{"compound": "bare, unpassivated (001) surface of the C54 polymorph of TiSi2", "system": "C atom (bonded to O and 2 C, and to Si of the surface) of intact adsorbed acetone, adsorption density 0.64 nm⁻²", "method": "r2SCAN+rVV10", "remark": "the thin slab distorts; the surface is metastable, as it has a lower form", "d(C–O) [Å]": 1.47, "internuclear distance of the carbon-carbon bond [Å]": 1.52, "r(C_ads–Si_surf) [Å]": 2.00, "Δz above the uppermost heavy atom of the adsorbate-free surface [Å]": 1.9}
{"compound": "MgCp2 adsorbed on β-Si3N4(0001) with 6.0 OH and 6.0 NH per nm²", "system": "molecularly adsorbed at 0.67 per nm²", "method": "r2SCAN+rVV10", "remark": "not checked against measurements; the surface is metastable, as it has a lower form", "adsorption energy, defined as E(adsorbate/surface) − E(surface) − E(free adsorbate) [eV]": -0.62}